Simulation summary

At the DD-RSH-CAM level, a vacancy on the vanadium sublattice (v$_{\mathrm{V}}$) in LiO$_5$TeV (P2$_1$2$_1$2$_1$, #19) shows a trap level E$_t$ − E$_v$ (1-/3-) of 3.19 eV, a trap depth E$_c$ − E$_t$ (1-/3-) of 2.05 eV, a trap level E$_t$ − E$_v$ (3-/5-) of 3.86 eV and a trap depth E$_c$ − E$_t$ (3-/5-) of 1.38 eV.
According to r2SCAN, a neutral vacancy on the zirconium sublattice (V$_{\mathrm{Zr}}$) in N$_4$TaZr$_4$ (I4/m, #87) (zirconium chemical potential at its upper limit) has an energy of formation with atoms fixed at their unrelaxed positions of 4.21 eV and a total moment difference (final − initial) of 0.0 μ_B.
At the r²SCAN+rVV10 with HSE06 band edges level, Te on Zn's site in Cd4ZnTe5 (R3m) shows a number of unpaired electrons in the +2 charge state of 0.00, a number of unpaired electrons in the +1 charge state of 1, a number of unpaired electrons in the 0 charge state of 0.00, a number of unpaired electrons in the -1 charge state of 1 and a number of unpaired electrons in the -2 charge state of 0.00.
According to r²SCAN+U, the (110) surface of Mn2GeO4 (Pnma) (ending in 2 O over GeO, from the bulk band edges) has a conduction band minimum below the vacuum level of 3.9 eV.
At the r²SCAN+rVV10 level, the (0 1 0) face of GaK$_3$Te$_3$ (P2$_1$/c, #14) (top layer KTe, then KTe and K) shows a shift of the outer Te atoms toward the vacuum, relative to the slab midplane of -0.29 Å and a shift of the outer K atoms toward the vacuum, relative to the slab midplane of -0.26 Å.
At the r²SCAN+rVV10 with HSE06 band edges level, Mg2CdSe3 (Cc) shows a p-type doping limit above the VBM of 0.23 eV and an n-type doping limit below the CBM of -0.32 eV.
At the r2SCAN level, the oxygen–tellurium complex (O$_{\mathrm{P}}$–Te$_{\mathrm{P}}$) in 3C-GaP shows a metastable trap level E$_t$ − E$_v$ (2+/1+) of 0.79 eV.
At the r²SCAN with HSE06 band edges level, S on N's site in CdCN2 (R-3m) shows a trap level E$_t$ − E$_v$ (1+/1-) of 2.17 eV and a trap depth E$_c$ − E$_t$ (1+/1-) of 1.46 eV.
At the r2SCAN level, a dilute Co solute in Ti3O (P-31c) (remark: it replaces Ti; with a chemical potential of -0.14 eV for the replaced atom) shows an E$_{sol}$ relative to the pure solute element of 1.45 eV.
At the r²SCAN+rVV10 with HSE06 band edges level, a vacancy on the selenium sublattice (V$_{\mathrm{Se}}$) in stannite Ag$_2$CdGeSe$_4$ shows a trap level E$_t$ − E$_v$ (2+/0) of 0.21 eV, a trap depth E$_c$ − E$_t$ (2+/0) of 0.67 eV, a trap level E$_t$ − E$_v$ (0/1-) of 0.74 eV and a trap depth E$_c$ − E$_t$ (0/1-) of 0.14 eV.
According to CCSD(T) embedded in RPA+, magnesium diffusing interstitially in wurtzite AlN (doubly positive) (remark: this method missed its lab check) has a migration barrier in the (0 0 1) plane of 1.95 eV.
At the r2SCAN level, the (101) surface of SmCu2Ge2 (I4/mmm) (ending in half a plane of Sm over Cu) shows a mean in-plane tensile surface stress of 0.8 N/m.
According to CCSD(T) embedded in RPA+, tantalum diffusing interstitially in zinc-blende InP (net charge +4, unpaired electrons: 1) has a ΔE$_m$ for three-dimensional migration of 1.97 eV.
At the HSE06 level, the (0 1 0) face of BeBr$_2$ (Ibam, #72) (top layer Br, then Be, from the bulk band edges) shows a conduction band minimum below the vacuum level of 1.3 eV.
According to r²SCAN+U, a neutral O vacancy in CoRh2O4 (Fd-3m) (O-rich) has a total moment difference (final − initial) of 0.0 μ_B.
According to HSE06, substitutional magnesium on the indium site (Mg$_{\mathrm{In}}$) in Al$_4$InSb$_5$ (Imm2, #44) has a trap level E$_t$ − E$_v$ (0/1-) of 0.03 eV and a trap depth E$_c$ − E$_t$ (0/1-) of 1.57 eV.